First-principles data

Task: estimate the rev-vdW-DF2 result for a single Au_ad on clean W2N(001) (β-Mo2N type, tetragonal) (remark: the surface is metastable, as it has a lower form).
Answer: adatom–W bond length (shortest) at the most stable site 2.83 Å, z_ad − z_top(clean) at the lowest-energy site 1.62 Å, Bader charge q in the most favorable site -0.59 e and abs(μ_spin) on the adatom (Hirshfeld, lowest site) 0.00 Bohr magnetons

Q: What does rev-vdW-DF2 give for WOCl3* → WOCl2* + Cl* on W(110) (remark: this method missed its lab check; further bonds break past the saddle)?
A: The E_TS − E_IS, with the adsorbed reactant as initial state is 0.21 eV.

Q: What does PBE0-D3(BJ) give for gaseous SiH3(OEt)?
A: The d_min(Si-H), central atom to ligand is 1.479 Å, the longest Si–H coordination distance at the Si center is 1.489 Å, the coordination bond length Si-O, central atom to ligand is 1.642 Å, the intrinsic atomic orbital (IAO) charge of the central Si atom is 0.91 e and the Bader partial charge on the Si centre is 2.86 e.

Q: What does r²SCAN+rVV10 give for polar orthorhombic (Pca21) ZrO2 with Al on 6.25% of the cation sites and compensating vacancies on 1.56% of the O sites (film orientation (001), -3% biaxial strain, Zr30Al2O63 simulation cell, one quasi-random structure) (remark: not checked against measurements)?
A: The lattice constant a is 5.099 Å, the cell parameter b is 4.892 Å and the c-axis length is 5.166 Å.

Q: What does ωB97M(2) with measured sublimation enthalpies and rev-vdW-DF2's formation energy of the solid give for the Ni(PF3)4(g)/SiH2Cl2(g) process that deposits one formula unit of solid NiSi and evolves 4 PF3(g) and 2 HCl(g) (remark: the same calculation in ωB97M-V missed its lab check)?
A: The enthalpy of reaction at 298 K is 4.10 eV.

Task: estimate the DFT-r2SCAN result for Ru diffusion by exchange with a vacancy in zirconium nitride (space group Fm-3m, cubic) (on the Zr sublattice, in a pair with one Zr vacancy).
Answer: Bader atomic charge of ruthenium in the transition-state configuration 0.00 e, transition-state ruthenium magnetic moment 0.0 Bohr magnetons, relaxation volume ΔV_rel at the transition state 3.5 Å3, shortest Ru-N interatomic distance at the saddle point 2.04 Å and shortest Ru-Zr interatomic distance at the saddle point 2.60 Å

Q: What does r²SCAN + harmonic transition-state theory give for O hopping between interstitial positions in titanium monosilicide (space group Pnma, orthorhombic) (direction of maximum diffusivity [010], in O2 at 1 bar, extrapolated from infinite dilution, compound phases not considered) (remark: not checked against measurements; beyond the dilute limit, so only a formal value)?
A: The log10 P (permeability in atoms/m/s, T = 100 °C) is 25.9, the log10 P (permeability in atoms/m/s, T = 400 °C) is 22.2 and the log10 P (permeability in atoms/m/s, T = 800 °C) is 20.5.

Task: estimate the r²SCAN+rVV10//rev-vdW-DF2 result for the sublimation Cu4(C6H15SSi)4(s) → Cu4(C6H15SSi)4(g) (C6H15SSi has SMILES CC(C)(C)[Si](C)(C)[S-]) (crystalline molecular solid, P-1 symmetry, primitive-cell Z = 2) (remark: the same calculation in rev-vdW-DF2 missed its lab check on differences between like compounds).
Answer: static sublimation energy without vibrational contributions 203.5 kJ mol⁻¹ and ΔH_sub(298 K) estimated as ΔE_static − 2RT 198.6 kJ mol⁻¹